compound  space group  method  net magnetization [μB/atom]
orthorhombic Nb3Fe3Ni3In2Ga  No. 44  GGA-PBEsol  0.4
tetragonal Cr2Ir5Au  No. 139  WC  0.4